First-principles data

Formula & Case & Theory & Remark & Result \\
\hline
gaseous Sn(vinyl)⁻ & triplet, anion of: vinyltin & B2GP-PLYP-D3(BJ)//ωB97X-D3(BJ) & the singlet is spin-contaminated, so the true gap is probably about twice this & electronic energy of the singlet relative to the triplet 0.21 eV \\
W(CO)6 on Cl-terminated Si0.5Ge0.5(100)-(2×1), with one Cl per dimer atom & coverage 0.82 × 10¹⁴ cm⁻², molecular state & r2SCAN+rVV10 & one random arrangement of the alloy & net Bader charge on the adsorbate -0.03 e; vacuum level shift on adsorption -0.03 eV \\